First-principles data

We ran v2-sregTM on Rh3Zn (Imm2) (biaxial ε∥ = -0.75%, (100) plane) and found that its calculated band gap is 0.00 eV. When Ti4Ni2Si3Ge (Amm2) is calculated with MACE-MPA-0 (machine-learned potential), the mean atomic volume is 14.1 Å^3/atom. When AuAl (P21/m) (ε_[001] = +1%, uniaxial) is calculated with PET-OMAD-S (machine-learned potential) (remark: doubtful: it relaxed to a cell whose proportions differ from the given one's by over 8%), the E_strained − E_unstrained is 0.213 meV atom⁻¹ and the uniaxial stress (tension positive) is 0.383 GPa. When Cu2GeSe2Te (Imm2) is calculated with PET-OMat-S (machine-learned potential), the mean atomic volume is 23.9 Å^3/atom. When ZrGeO4 (I41/a) (-1% biaxial strain in the (001) plane) is calculated with r2SCAN, the lattice parameter a is 4.830 Å, the lattice parameter c is 10.69 Å, the ρ is 6.071 g cm⁻³, the nearest-neighbor distance averaged over all atoms is 1.828 Å, the smallest first-neighbour distance of zirconium is 2.127 Å and the longest Zr bond length in the first coordination shell is 2.281 Å. As measured, unstrained ZrGeO4 (scheelite type, I41/a) has a = 4.87, c = 10.57 Å. We ran vdW-DF2 on Mg2Sc2O5 (P63/mmc) and found that its average electron effective mass is 0.81 m_e. When TiWPt2Si2 (P21/m) is calculated with r2SCAN, the formation energy from the elements is -0.68 eV per atom. We ran r²SCAN+D3(BJ) on In3GaSe3S (R3m) and found that its formation energy from the elements is -0.67 eV per atom. We ran r2SCAN on Ti3Fe8Al (P3m1) (remark: doubtful) and found that its ρ is 6.537 g cm⁻³, its nearest-neighbor distance averaged over all atoms is 2.516 Å, its lattice parameter a is 4.813 Å, its lattice parameter c is 7.818 Å and its d_avg (Fe site to first-shell neighbours) is 2.581 Å. We ran HSE06+D3 on selenium monosulfide (SeS) (P1) (at 3 GPa) and found that its longest Se bond length in the first coordination shell is 2.363 Å and its change in cell volume is -20.39 %. When EuAgSF (P4/nmm) is calculated with SevenNet-0 (machine-learned potential), the elastic constant C44 is 16.62 GPa, the Poisson's ratio (Voigt–Reuss–Hill average) is 0.349, the longitudinal acoustic velocity (polycrystalline average) is 3.684 km s⁻¹, the polycrystalline transverse sound velocity is 1.774 km s⁻¹ and the Debye temperature from elastic wave velocities is 222.7 K. We ran PBEsol on MgCd2S3 (P3m1) (remark: without LO-TO splitting) and found that its highest optical phonon frequency at Γ is 355 cm⁻¹.